Crystal	Space group	Case	Method	Result
CdLaYAl	F-43m	on the lattice of MgLaYAl	HSE06	density of states N(E) averaged over approximately EF ± 0.2 eV 0.544 states/eV per atom; average Fermi velocity 4.301 10⁵ m/s
Al4NiZn3	P4/mmm	-	r2SCAN+rVV10	density of states N(E) averaged over approximately EF ± 0.2 eV 0.358 states/eV per atom
TiPd	P4/nmm	-	GGA-PBEsol	density of states N(E) averaged over approximately EF ± 0.2 eV 0.996 states/eV per atom
Hf3TiIn	Imm2	-	LDA	density of states N(E) averaged over approximately EF ± 0.2 eV 1.152 states/eV per atom
W5Mo4	I4/mmm	(100) biaxial strain, ε = -2%	HISS	density of states N(E) averaged over approximately EF ± 0.2 eV 0.319 states/eV per atom; elastic strain energy 27.72 meV/atom; direction-averaged in-plane stress σip (positive for tension) -14.37 GPa
Ta2NbSi	Ama2	-	OFR2	density of states N(E) averaged over approximately EF ± 0.2 eV 1.101 states/eV per atom
FeMnO3	R-3	-	r²SCAN	density of states N(E) averaged over approximately EF ± 0.2 eV 0.345 states/eV per atom; spin polarisation near the Fermi level -100 %; largest single-site spin moment (m_max) 3.757 Bohr magnetons
AuPd2In	P4/mmm	-	r²SCAN	density of states N(E) averaged over approximately EF ± 0.2 eV 0.178 states/eV per atom; average Fermi velocity 6.342 10⁵ m/s; modulus of rigidity (Hill average) 57.89 GPa; Young's modulus (Voigt–Reuss–Hill average) 154.5 GPa; elastic tensor component C11 215.9 GPa; elastic tensor component C12 116.7 GPa
SrPdAs	P6_3/mmc	-	GGA-PBEsol	density of states N(E) averaged over approximately EF ± 0.2 eV 0.712 states/eV per atom; directionally averaged bare plasma frequency 4.632 eV; unscreened plasma energy in the basal plane 5.585 eV; bare c-axis plasma frequency ωp,c 1.408 eV; direction-averaged ρλ 15.06 10⁻¹⁶ Ω m²; basal-plane ρλ 11.12 10⁻¹⁶ Ω m²
Hg4SSe2Te	P4/mmm	-	revTPSS	density of states N(E) averaged over approximately EF ± 0.2 eV 0.522 states/eV per atom
Hf2Si	I4/mcm	uniaxial [110] strain of -1%	GGA-PBEsol	density of states N(E) averaged over approximately EF ± 0.2 eV 0.420 states/eV per atom; elastic strain energy 1.381 meV/atom; stress along the uniaxial loading direction (positive for tension) -2.387 GPa
WRu3	Pmm2	-	r²SCAN	density of states N(E) averaged over approximately EF ± 0.2 eV 0.826 states/eV per atom; average Fermi velocity 4.628 10⁵ m/s; directionally averaged bare plasma frequency 6.575 eV; direction-averaged ρλ 6.532 10⁻¹⁶ Ω m²; structural energy difference relative to the P63/mmc form 41.32 meV/atom
TaPt3Zn2	P4/mmm	-	GGA-PBEsol	density of states N(E) averaged over approximately EF ± 0.2 eV 0.349 states/eV per atom; modulus of rigidity (Hill average) 89.01 GPa; Young's modulus (Voigt–Reuss–Hill average) 234.8 GPa; elastic tensor component C11 378.4 GPa; elastic tensor component C12 114.6 GPa; elastic tensor component C13 174.8 GPa
GdZn2Al2	I4/mmm	-	PBEsol+U+SOC	density of states N(E) averaged over approximately EF ± 0.2 eV 0.262 states/eV per atom; largest single-site spin moment (m_max) 6.890 Bohr magnetons; magnitude of the largest atomic orbital magnetic moment 0.002 Bohr magnetons
Au4Al3	I4/mmm	-	r2SCAN+D4	density of states N(E) averaged over approximately EF ± 0.2 eV 0.145 states/eV per atom
Zr2SSeTe2	P3m1	P = 1.5 GPa	rVV10	density of states N(E) averaged over approximately EF ± 0.2 eV 0.255 states/eV per atom
Rh2Cu	I4/mmm	-	r²SCAN	density of states N(E) averaged over approximately EF ± 0.2 eV 1.359 states/eV per atom; average Fermi velocity 3.311 10⁵ m/s; directionally averaged bare plasma frequency 6.263 eV; unscreened plasma energy in the basal plane 6.250 eV; bare c-axis plasma frequency ωp,c 6.287 eV; direction-averaged ρλ 5.303 10⁻¹⁶ Ω m²
VRuCo2	P4/mmm	-	optB88-vdW	density of states N(E) averaged over approximately EF ± 0.2 eV 1.032 states/eV per atom; average Fermi velocity 3.216 10⁵ m/s
Ge5C	I-4m2	-	OFR2	density of states N(E) averaged over approximately EF ± 0.2 eV 0.083 states/eV per atom
ZnCu3	Fm-3m	-	HSE06	density of states N(E) averaged over approximately EF ± 0.2 eV 0.241 states/eV per atom; average Fermi velocity 14.34 10⁵ m/s
ZrTa2VSi2	Cm	-	mBEEF	density of states N(E) averaged over approximately EF ± 0.2 eV 0.712 states/eV per atom
Hf3Se4Te2	P3m1	-	optPBE-vdW	density of states N(E) averaged over approximately EF ± 0.2 eV 0.194 states/eV per atom
LaAgAs	P63/mmc	-	r2SCAN+D3(BJ)	density of states N(E) averaged over approximately EF ± 0.2 eV 0.865 states/eV per atom
CdPtNiZn	I-4m2	-	LDA	density of states N(E) averaged over approximately EF ± 0.2 eV 0.332 states/eV per atom; average Fermi velocity 7.803 10⁵ m/s